Calculated properties

optB88-vdW//r2SCAN+rVV10 run on amorphous WO3 with 4.1 OH/nm² (model of the native oxide on W), reaction Ru(tmm)(CO)3 → Ru(tmm)(CO)2* + CO (Ru(tmm)(CO)3 = tricarbonyl(trimethylenemethane)ruthenium), supercell area of 1.46 nm² (remark: r2SCAN+rVV10 missed its lab check on barriers; one patch of a glass that a learned potential made) finished: ΔE‡ (from the adsorbed state) = 1.58 eV, ΔETS (vs. separated reactants) = 0.74 eV
transition-state theory on ωB97M-V//r2SCAN+rVV10 run on a-Al2O3 (7.2 OH/nm²), butanoic acid adsorbed, supercell area of 1.11 nm² (remark: not checked against measurements; one patch of a glass that a learned potential made; the slab has a lower form) finished: Arrhenius activation energy for molecular desorption (250 °C) = 1.43 eV, log10 k_des (k_des in s⁻¹) for desorption of the intact molecule at 150 °C = 1.8, log10 k_des (k_des in s⁻¹) for desorption of the intact molecule at 250 °C = 5.1, log10 k_des (k_des in s⁻¹) for desorption of the intact molecule at 350 °C = 7.3, log10 k_des (k_des in s⁻¹) for desorption of the intact molecule at 450 °C = 8.8
DFT-r2SCAN run on β-silicon nitride [No. 176], interstitial C (C_i), defect charge of +2 (remark: such values missed their lab check; the frozen core may make Si's shifts 10 to 20% too large) finished: Si 2p core-electron binding energy shift ΔCEBE referenced to defect-free bulk (initial-state model, mean of 2 atoms at a distance of 2.0 Å from the defect centre) = 1.59 eV, Si 2p core-electron binding energy shift ΔCEBE referenced to defect-free bulk (initial-state model, mean of 2 atoms at a distance of 2.4 Å from the defect centre) = 1.86 eV, Si 2p core-electron binding energy shift ΔCEBE referenced to defect-free bulk (initial-state model, mean of 2 atoms at a distance of 2.8 Å from the defect centre) = 1.42 eV, Si 2p binding energy shift relative to defect-free bulk in the initial-state approximation (single atom 3.1 Å from the defect centre) = 0.85 eV
DD-RSH-CAM run on zinc blende aluminium phosphide [No. 216], P-site B (B_P) finished: B–Al nearest-neighbour bond length for charge 0 = 2.17 Å, off-centre displacement of the B atom at charge 0 = 0.10 Å, B–Al nearest-neighbour bond length for charge -1 = 2.11 Å, off-centre displacement of the B atom at charge -1 = 0.08 Å, B–Al nearest-neighbour bond length for charge -2 = 2.07 Å, off-centre displacement of the B atom at charge -2 = 0.02 Å